Computed values

r2SCAN+D3(BJ) run on ordered ReS1.5Se0.5 (space group P-1), two-dimensional structure, layer number N = 1 finished: harmonic mean of the directional hole effective masses = 0.860 mₑ
TASK run on ordered K0.75Na0.25HS (space group P1) (remark: doubtful) finished: harmonic mean of the directional hole effective masses = 4.352 mₑ